DFT results

Compound & Symmetry & Case & Functional & Average N–Sn bond length over 3 bonds to the defect N [angstrom] \\
\hline
alpha-tin(II) oxide & #129 & indium–nitrogen complex (InSn–NO), Cs geometry, charge q = 0 & PBEsol at r²SCAN's lattice & 2.162 \\